DFT results

Within r2SCAN, B-phase vanadium dioxide is found to have a modulus of rigidity (G) of 65 GPa and an E-modulus of 173 GPa.
Within r2SCAN, BeGeLi$_2$S$_4$ (C222$_1$, #20) is found to have a modulus of rigidity (G) of 20 GPa and an E-modulus of 53 GPa.
In$_2$N$_8$Ti$_9$ (P$\bar{3}$m1, #164) was studied in r2SCAN, where its modulus of rigidity (G) equals 127 GPa and its E-modulus equals 317 GPa.
AuGaTe$_2$ (I$\bar{4}$2d, #122) was studied in r2SCAN+rVV10, where its modulus of rigidity (G) equals 21 GPa and its E-modulus equals 56 GPa.
CuNi5S4 (C2) was studied in PBEsol, where its modulus of rigidity (G) equals 56 GPa and its E-modulus equals 148 GPa.
Within r2SCAN+U, Cs4CoTiO6 (C2/m) is found to have a modulus of rigidity (G) of 14 GPa and an E-modulus of 37 GPa.
HfSiTa (Fmmm, #69) was studied in r2SCAN, where its modulus of rigidity (G) equals 127 GPa and its E-modulus equals 309 GPa.
Within r2SCAN+rVV10, Pt3Zn2Te (I4/mmm) is found to have a modulus of rigidity (G) of 52 GPa and an E-modulus of 131 GPa.